First-principles data

Rb2RhCo2S4 (Fmmm, No. 69), palladium substitutional on cobalt, 1 out of 8 | r²SCAN | M_tot per cell: 11 Bohr magnetons | largest local spin magnetic moment μ_spin: 1.231 Bohr magnetons
Mg2CdZnO4 (Pm, No. 6), neutral magnesium monovacancy (site 1 of 4), 32 atoms/cell | r2SCAN+D3(BJ) | M_tot per cell: 2 Bohr magnetons | largest local spin magnetic moment μ_spin: 0.546 Bohr magnetons
MgCdZnSe3 (Cm), neutral Zn vacancy, 36-atom cell | r2SCAN-L | M_tot per cell: 1.953 Bohr magnetons | largest local spin magnetic moment μ_spin: 0.218 Bohr magnetons
wurtzite MgSe (P63mc), Pt substituting for Mg, 1 in 24 | LDA | M_tot per cell: 2 Bohr magnetons | largest local spin magnetic moment μ_spin: 0.959 Bohr magnetons
Mg2Cd2Se3Te (Cm, No. 8), thallium substitutional on cadmium (next to 4 Se), 1 out of 8 | PBEsol (remark: doubtful: it relaxed to a cell whose proportions differ from the given one's by over 8%) | M_tot per cell: 0.833 Bohr magnetons | largest local spin magnetic moment μ_spin: 0.152 Bohr magnetons
K2NaSbO4 (I-4, No. 82), neutral potassium monovacancy (site 2 of 2), 32 atoms/cell | r2SCAN+D3(BJ) | M_tot per cell: 1 Bohr magnetons | largest local spin magnetic moment μ_spin: 0.083 Bohr magnetons
K2CdSn (Cmcm, No. 63), arsenic substitutional on tin, 1 out of 8 | r²SCAN (remark: doubtful) | M_tot per cell: 0.250 Bohr magnetons | largest local spin magnetic moment μ_spin: 0.015 Bohr magnetons
GaAl3N3P (Pm), Cd substituting for Ga, 1 in 4 | TASK (remark: doubtful) | M_tot per cell: 0.249 Bohr magnetons | largest local spin magnetic moment μ_spin: 0.041 Bohr magnetons
In2S3 (indium sulfide) (R-3c, No. 167), niobium substitutional on indium, 1 out of 12 | WC (remark: doubtful: the moment doesn't fit the electron count, so bands are partly filled on this k-mesh) | M_tot per cell: 1.375 Bohr magnetons | largest local spin magnetic moment μ_spin: 0.683 Bohr magnetons
RbAuI4O12 (C2, No. 5), neutral iodine monovacancy (site 2 of 2), 36 atoms/cell | r2SCAN+D3(BJ)-ATM (remark: doubtful: the cell isn't fully relaxed) | M_tot per cell: 1 Bohr magnetons | largest local spin magnetic moment μ_spin: 0.320 Bohr magnetons
Hf2Zr2SSe7 (P3m1, No. 156), neutral sulfur monovacancy, 48 atoms/cell | rVV10 (remark: doubtful: the moment doesn't fit the electron count, so bands are partly filled on this k-mesh) | M_tot per cell: 1.068 Bohr magnetons | largest local spin magnetic moment μ_spin: 0.119 Bohr magnetons
SnGe3Si6 (Cm, No. 8), neutral silicon monovacancy (site 6 of 6), 30 atoms/cell | vdW-DF-cx (remark: doubtful: the moment doesn't fit the electron count, so bands are partly filled on this k-mesh) | M_tot per cell: 0.620 Bohr magnetons | largest local spin magnetic moment μ_spin: 0.125 Bohr magnetons
Ir2Ni8Zn (C2/m, No. 12), silver substitutional on iridium, 1 out of 6 | r²SCAN (remark: doubtful: two programs disagree under PBEsol) | M_tot per cell: 18.07 Bohr magnetons
FrPbF3 (Pm-3m), In substituting for Pb, 1 in 7 | r²SCAN | M_tot per cell: 1 Bohr magnetons | largest local spin magnetic moment μ_spin: 0.256 Bohr magnetons
KBrF4 (potassium tetrafluorobromate) (I4/mcm, No. 140), oxygen substitutional on fluorine, 1 out of 16 | PBEsol | M_tot per cell: 1 Bohr magnetons | largest local spin magnetic moment μ_spin: 0.382 Bohr magnetons
CuSiO3 (Pmma), Sn substituting for Si, 1 in 6 | PBEsol (remark: not the ground state) | M_tot per cell: 6 Bohr magnetons | largest local spin magnetic moment μ_spin: 0.695 Bohr magnetons
Ga8N7P (Cm, No. 8), neutral gallium monovacancy (site 5 of 6), 32 atoms/cell | r2SCAN+D3(BJ) (remark: doubtful: the moment doesn't fit the electron count, so bands are partly filled on this k-mesh) | M_tot per cell: 1.667 Bohr magnetons | largest local spin magnetic moment μ_spin: 0.521 Bohr magnetons
MnNiF6 (R-3, No. 148), titanium substitutional on manganese, 1 out of 4 | r²SCAN | M_tot per cell: 17 Bohr magnetons | largest local spin magnetic moment μ_spin: 2.658 Bohr magnetons
K2NaCrH6 (Fm-3m), neutral H vacancy, 30-atom cell | TASK | M_tot per cell: 9.997 Bohr magnetons | largest local spin magnetic moment μ_spin: 3.720 Bohr magnetons
Gd2S3 (gadolinium sesquisulfide) (Pnma, No. 62), selenium substitutional on sulfur (site 3 of 3), 1 out of 24 | r²SCAN | M_tot per cell: 112 Bohr magnetons | largest local spin magnetic moment μ_spin: 6.767 Bohr magnetons
HgZnC4N4Se4 (I-4), B substituting for C, 1 in 8 | PBEsol | M_tot per cell: 1 Bohr magnetons | largest local spin magnetic moment μ_spin: 0.190 Bohr magnetons
SrLa2RuO6 (R-3, No. 148), neutral lanthanum monovacancy, 30 atoms/cell | r²SCAN | M_tot per cell: 9 Bohr magnetons | largest local spin magnetic moment μ_spin: 1.823 Bohr magnetons
two-layer pseudowollastonite (CaSiO3) (C2/c), Sb substituting for Ca (site 2 of 2), 1 in 6 | PBEsol | M_tot per cell: 1 Bohr magnetons | largest local spin magnetic moment μ_spin: 0.169 Bohr magnetons
Ag2FeSnSe4 (Pmn21, No. 31), lead substitutional on tin, 1 out of 4 | r2SCAN+rVV10 | M_tot per cell: 0.004 Bohr magnetons | largest local spin magnetic moment μ_spin: 3.493 Bohr magnetons